DFT-PBEsol gives zinc silicon nitride (No. 156) (+2% uniaxial strain along [0001], other dimensions held) a strain energy of 4.849 meV atom⁻¹ and a uniaxial stress (tension positive) of 7.487 GPa.
DFT (LDA) gives Pb4S2SeTe (No. 6) (+2.25% biaxial strain in the (100) plane, other dimensions held) a strain energy of 8.310 meV atom⁻¹ and an avg. in-plane stress (+ = tension) of 2.027 GPa.
GFN1-xTB (tight binding) predicts that rutile titanium dioxide (No. 136) (+0.5% biaxial strain in the (001) plane) has a strain energy of 0.330 meV atom⁻¹ and an avg. in-plane stress (+ = tension) of 1.134 GPa.
PET-MAD-S 1.6 (machine-learned potential) gives LaPbAlTiO6 (No. 131) (-3% biaxial strain in the (001) plane) a strain energy of 25.12 meV atom⁻¹ and an avg. in-plane stress (+ = tension) of -12.40 GPa.
SevenNet-l3i5 (machine-learned potential) predicts that WMo3N2 (No. 12) (+1% biaxial strain in the (010) plane) has a strain energy of 2.857 meV atom⁻¹ and an avg. in-plane stress (+ = tension) of 3.527 GPa.
MACE-MPA-0 (machine-learned potential) gives NaTiSi2O6 (C2/c) (+1.5% uniaxial strain along [100], other dimensions held) a strain energy of 1.412 meV atom⁻¹ and a uniaxial stress (tension positive) of 2.620 GPa.
Stillinger-Weber (force field) gives 4H-zinc sulphide (+1.6% biaxial strain in the (10-10) plane) a strain energy of 2.880 meV atom⁻¹ and an avg. in-plane stress (+ = tension) of 1.470 GPa.
MACE-MPA-0 (machine-learned potential) predicts that CoNi3B2 (C2) (-3.6% biaxial strain in the (100) plane, other dimensions held) has a strain energy of 44.84 meV atom⁻¹ and an avg. in-plane stress (+ = tension) of -24.99 GPa.
SevenNet-l3i5 (machine-learned potential) predicts that Fe2SeTe (P-6m2) (+1.5% uniaxial strain along [1-100]) has a strain energy of 1.243 meV atom⁻¹ and a uniaxial stress (tension positive) of 1.577 GPa.
PET-OMat-S+D3(BJ) (machine-learned potential) predicts that In6As5N (No. 157) (+1.2% biaxial strain in the (0001) plane) has a strain energy of 2.748 meV atom⁻¹ and an avg. in-plane stress (+ = tension) of 1.394 GPa.
PBE+D3 gives aluminium oxychloride (No. 59) (-2% uniaxial strain along [100]) a strain energy of 3.501 meV atom⁻¹ and a uniaxial stress (tension positive) of -3.785 GPa.
PET-OMAD-S (machine-learned potential) predicts that TaTiC2 (No. 166) (+2.4% uniaxial strain along [1-100], other dimensions held) has a strain energy of 8.245 meV atom⁻¹ and a uniaxial stress (tension positive) of 10.46 GPa.
optB86b-vdW predicts that Cd2HgS2Se (No. 156) (+1.6% biaxial strain in the (0001) plane) has a strain energy of 3.463 meV atom⁻¹ and an avg. in-plane stress (+ = tension) of 1.320 GPa.
SevenNet-l3i5 (machine-learned potential) gives CoNiO2 (R-3m) (+2.4% biaxial strain in the (11-20) plane, other dimensions held) (remark: doubtful: it relaxed to a cell whose proportions differ from the given one's by over 8%) a strain energy of 11.08 meV atom⁻¹ and an avg. in-plane stress (+ = tension) of 7.331 GPa.
DFT-r2SCAN gives Hg4SSeTe2 (No. 156) (+1.6% uniaxial strain along [0001]) a strain energy of 1.457 meV atom⁻¹ and a uniaxial stress (tension positive) of 0.946 GPa.
Stillinger-Weber (force field) predicts that Cd2Hg2S2TeSe (No. 6) (+1.6% uniaxial strain along [001]) has a strain energy of 1.504 meV atom⁻¹ and a uniaxial stress (tension positive) of 1.091 GPa.